Calculated properties

When CHClBr⁺ formation from gas-phase CHCl2Br (e⁻ + CHCl2Br → CHClBr⁺ + Cl + 2e⁻) is calculated with ωB97M-V//ωB97X-D3(BJ), the 0 K thermochemical threshold energy is 11.31 eV.
We ran PBE0-D3(BJ)//ωB97X-D3(BJ) on the gas-phase dissociative electron attachment e⁻ + SnH2Et2 → SnHEt2⁻ + H (remark: not checked against measurements) and found that its 0 K thermochemical threshold energy is 1.52 eV.